DFT results

According to HSE06, interstitial O in alpha-Al2O3 [R-3c] (charge +2, spin 1, about C1 symmetry, nucleus: Al with 6 O at 1.77 to 1.94 Å, 1.87 Å from the atom with the most spin) (remark: a lower, rearranged state exists; the ground state is unsure; the sign means little, as η is near 1) has an aluminum-27 nuclear quadrupole coupling eQV_zz/h of 4.96 MHz and an asymmetry parameter η of 0.95.
At the BEEF-vdW + harmonic transition-state theory on rescaled rev-vdW-DF2 geometries and vibrations level, inward diffusion of C at the Al/Ni-terminated NiAl(110) surface (1.4 C atoms/nm², from its most stable site on the surface to that up to 2.15 Å deep) (remark: not checked against measurements) shows a log10 k (k in s⁻¹) at 200 °C of 2.9, a log10 k (k in s⁻¹) at 300 °C of 4.7 and a log10 k (k in s⁻¹) at 400 °C of 5.9.
According to PW6B95-D3(BJ)//ωB97X-D3(BJ), the gas-phase ligand exchange AlH(CH3)2 + SiCl4 → AlH(CH3)Cl + SiCl3CH3 (remark: not checked against measurements) has an enthalpy of reaction at 298 K of -99.3 kJ mol⁻¹.
At the PBE0-D3(BJ)//ωB97X-D3(BJ) level, the gas-phase reaction WCl5 + SiH(OSiH3)3 → WHCl4 + SiCl(OSiH3)3 (second reactant: a molecular model of a hydride; surface modeled: silica) (remark: not checked against measurements; strong spin-orbit coupling is left out) shows an enthalpy of reaction at 298 K of -19.4 kJ mol⁻¹.
According to r²SCAN ΔSCF on r²SCAN+rVV10 geometries, a surface Mg atom (bonded to 5 O, and to Cl of the adsorbate; level with the adsorbate-free surface's top heavy atom; one of 4 alike) beside intact adsorbed HfCl4 on bare, unpassivated (100) MgO (θ = 0.71 nm⁻²) (remark: its lab check passed, but had no case like this; a bond of the surface opens) has a XPS chemical shift of Mg 2p3/2 from the substrate component of 0.88 eV, a Mg 2p3/2 CLS in the initial-state approximation, relative to the substrate peak of 0.74 eV and a relaxation contribution to the Mg 2p3/2 chemical shift with respect to the substrate peak of 0.14 eV.
According to rev-vdW-DF2, a single Co atom adsorbed on a suspended 2H-MoTe₂ monolayer (remark: the same atoms are lower as another defect; such values missed their lab check) has a (0/+) donor level above the valence band of 0.10 eV, a (0/+) donor level below the conduction band of 1.01 eV, a CTL (+1/0) w.r.t. vacuum of -4.98 eV, a (−/0) acceptor level above the valence band of 0.88 eV, a (−/0) acceptor level below the conduction band of 0.22 eV and a CTL (0/-1) w.r.t. vacuum of -4.20 eV.
According to RPBE//rev-vdW-DF2, atomic Si adsorbed on Al-terminated θ-CuAl2(001) (remark: the same calculation in rev-vdW-DF2 missed its lab check) has a formation energy with SiH₄(g) and H₂(g) as reference states of -0.34 eV.
At the B2GP-PLYP-D3(BJ)//ωB97X-D3(BJ) level, the polar dissociation of an isolated AlH₂(CF₃) molecule to AlH₂⁺ and CF₃⁻ by electron impact (remark: not checked against measurements) shows a thermochemical threshold at 0 K of 8.74 eV.
According to r2SCAN, palladium substituting for titanium in TiSi₂ (titanium disilicide) [#70] (remark: not checked against measurements) has a heat of solution of palladium (references: bulk Pd and bulk Ti) of 1.70 eV.
At the PBEsol ΔSCF on r²SCAN+rVV10 geometries level, a C atom (bonded to 3 H and C; one of 3 alike) of intact adsorbed AlEt3 on amorphous SiO₂ with 4.1 OH groups/nm² (θ = 0.69 nm⁻²) (remark: its lab check passed, but had no case like this; one small patch, and a learned potential made the glass; the surface is metastable, as it has a lower form; at best metastable, as a reacted form is lower) shows a C 1s core-level binding energy (CLBE, from the surface's pre-adsorption vacuum level, aligned to one measured peak) of 289.61 eV.
At the r²SCAN+rVV10 level, a free-standing (011) film of 8 cation layers cut from polar orthorhombic (Pca21) Hf0.5Zr0.5O2 (polar axis c, Hf and Zr in alternate planes, with 2 × (O replaced by 2 F) on each face per 37 Å² cell) (remark: not checked against measurements) shows an energy of the parent bulk crystal relative to the bulk monoclinic (P21/c) phase of 38.7 meV per cation and a vacuum level of the positively polarized surface relative to the negatively polarized surface of -1.66 eV.
According to rev-vdW-DF2, the band of the symmetric Mo-O stretch of O bonded to three Mo (mixed with the motion of the slab's own bonds; 8 modes per cell) on Mo(110), with half a layer of O in threefold hollows (2×1) (cell area 1.1 nm²) has an average length of the stretching bonds of 2.052 Å.